## Ti2AlC MAX phase in P63/mmc, -1.5% biaxial strain in the (0001) plane
GGA-PBEsol results
a: 2.992 Å
lattice parameter c: 13.73 Å
mass density: 4.204 g cm⁻³
average nearest-neighbor distance: 2.272 Å
minimum distance from Al to its nearest neighbors: 2.863 Å
largest Al–ligand distance in the first coordination shell: 2.992 Å
lab value: unstrained Ti2AlC (P63/mmc): a = 3.058, c = 13.649 Å (polycrystal), density 4 g/cm³ (polycrystal, 298 K)

## B11 CuTi, +2% biaxial strain in the (001) plane
GGA-PBEsol results
a: 3.139 Å
lattice parameter c: 5.714 Å
mass density: 6.570 g cm⁻³
average nearest-neighbor distance: 2.589 Å
minimum distance from Ti to its nearest neighbors: 2.618 Å
largest Ti–ligand distance in the first coordination shell: 3.139 Å
lab value: unstrained CuTi (γ, tetragonal, P4/nmm): a = 3.108, c = 5.887 Å; unstrained CuTi (amorphous): density 6.25 g/cm³

## nickeline (NiAs) in P6$_{3}$/mmc, at 8 GPa
GGA-PBEsol results
a: 3.545 Å
lattice parameter c: 4.873 Å
mass density: 8.367 g cm⁻³
average nearest-neighbor distance: 2.382 Å
minimum distance from As to its nearest neighbors: 2.382 Å
largest As–ligand distance in the first coordination shell: 2.382 Å
lab value: NiAs (NiAs type, P63/mmc) at ambient pressure: a = 3.619, c = 5.049 Å; NiAs (nickeline, P63/mmc) at ambient pressure: density 7.784 g/cm³

## hexagonal WC in P-6m2, +1.2% uniaxial strain along [0001]
GGA-PBEsol results
a: 2.892 Å
lattice parameter c: 2.861 Å
mass density: 15.69 g cm⁻³
average nearest-neighbor distance: 2.199 Å
minimum distance from C to its nearest neighbors: 2.199 Å
largest C–ligand distance in the first coordination shell: 2.199 Å
lab value: unstrained WC (P-6m2): a = 2.906, c = 2.836 Å (298 K, grains in Co-bonded hard alloy, nitrided, X-ray diffraction); unstrained WC (hexagonal, P-6m2): density 15.72 g/cm³